DFT results

compound & symmetry & theory & result \\
\hline
rhombohedral Hf$_2$C & R$\bar{3}$m, #166 & r2SCAN & stiffness matrix element C$_{11}$ 293 GPa; stiffness matrix element C$_{12}$ 72.4 GPa; stiffness matrix element C$_{13}$ 70.2 GPa; stiffness matrix element C$_{33}$ 257 GPa; stiffness matrix element C$_{44}$ 32.2 GPa; stiffness matrix element C$_{14}$ -36.7 GPa \\
monoclinic Li$_2$La$_3$In$_4$ & C2/m, #12 & r2SCAN & formation energy from the elements -0.6 eV atom⁻¹ \\